| compound | case | method | remark | ΔEf(q = 0) with the Fermi energy at the VBM [eV] |
|---|---|---|---|---|
| InAs (indium arsenide) | Si_In defect, at the chemical-potential limit giving the lowest formation energy, Δμ(Si) = -0.14 eV, Δμ(In) = -0.64 eV (elemental references) | r²SCAN+rVV10 with HSE06 band edges + a hydrogenic model with r²SCAN's band mass | not checked against measurements | 0.29 |